Computed values

[RPBE on rescaled r2SCAN geometries] Cu3Al in Pmmn, free-standing 1.26 nm thick (100) film, with the a axis shorter than b, 6 atomic layers, 300 K, current along [010] (remark: not checked against measurements): ballistic conductance per width (Fermi level shifted by -0.2 eV) = 14.6 G₀/nm, ballistic conductance per width (Fermi level shifted by -0.1 eV) = 14.5 G₀/nm, ballistic conductance per width (Fermi level shifted by +0.1 eV) = 14.5 G₀/nm, ballistic conductance per width (Fermi level shifted by +0.2 eV) = 15.4 G₀/nm
[optB88-vdW//rev-vdW-DF2] reaction Pt(CH3)2(cod)* → Pt(cyclo[CH2CH2CHCHCH2CHCHCH])(CH3)2* + H* on Pt(111), cod: 1,5-cyclooctadiene (remark: this method puts whole depositions too far uphill; an adsorbate's ring lies on the surface, and has nearly left its metal): reaction energy (each species adsorbed separately) = -0.33 eV